Computed values

GGA-PBEsol gives Zn₆SSeTe₄ (P3m1) a formation energy of -0.5 eV atom⁻¹.

r2SCAN+SOC predicts that In3GaAs4 (P-4m2) has a cell volume per atom of 27 A^3/atom.